DFT results

Crystal & Symmetry & Case & Theory & Remark & Result \\
\hline
RuIr$_{2}$NiSi$_{8}$ & #10 & - & PET-OMat-S (machine-learned potential) & - & energy of formation -0.4 eV/atom \\
Fe$_{6}$CoPt & #123 & neutral platinum-site vacancy (VPt), relative to the pure elements, supercell of 32 atoms & PET-OMat-S (machine-learned potential) & - & defect formation energy 2.3 eV \\
As & - & sheet & HSEsol & doubtful: the cell's symmetry or starting geometry may have kept it from a lower structure & electron affinity 3.7 eV \\
Li$_{2}$MgSi & #215 & zinc dopant on a lithium site (ZnLi) (site 1 of 3), site fraction 1/16 & DFT (LDA) & doubtful: it includes the strain energy of another functional's geometry & substitution energy 0.9 eV \\
Sb2SeTe2 & - & sheet & TPSS & doubtful & ionization energy 5.0 eV \\
K4CdAs2 & R-3m & - & DFT-PBEsol & - & shear modulus (Hill average) 7.80 GPa; Young's modulus (Hill average) 20.11 GPa; elastic constant C11 28.51 GPa; elastic constant C12 9.21 GPa; elastic constant C13 7.40 GPa; elastic constant C33 38.43 GPa \\
LiAgI$_{2}$O$_{6}$ & #143 & - & DFT-PBE & - & density 4.565 g/cm³; mean distance to the nearest neighbour 1.922 Å; lattice constant a 5.736 Å; lattice constant c 5.932 Å; mean distance from Li to its 6 nearest neighbours 2.249 Å; mean distance from Ag to its 6 nearest neighbours 2.449 Å \\
GaAl$_{4}$P$_{5}$ & #44 & (100) facet, thickness t = 5.8 Å & DFT-PBEsol & - & mean distance to the nearest neighbour 2.340 Å; distance between the film's outermost nuclei 4.272 Å; shortest distance between two atoms 2.317 Å \\